{"compound": "the gas-phase reaction Ru(allyl)2(CO)2 → Ru(allyl)2(CO) + CO", "method": "a collision-limit estimate on ωB97M-V//PBE0-D3(BJ)", "remark": "not checked against measurements", "upper bound on log10(k∞/s⁻¹) at 200 °C": 1.7, "upper bound on log10(k∞/s⁻¹) at 300 °C": 4.6, "upper bound on log10(k∞/s⁻¹) at 400 °C": 6.6}
{"compound": "the gas-phase reaction Nb(nPr)F4 → NbF4 + nPr", "method": "a collision-limit estimate on PBE0-D3(BJ)", "remark": "not checked against measurements", "upper bound on log10(k∞/s⁻¹) at 200 °C": -3.5, "upper bound on log10(k∞/s⁻¹) at 300 °C": 0.6, "upper bound on log10(k∞/s⁻¹) at 400 °C": 3.5}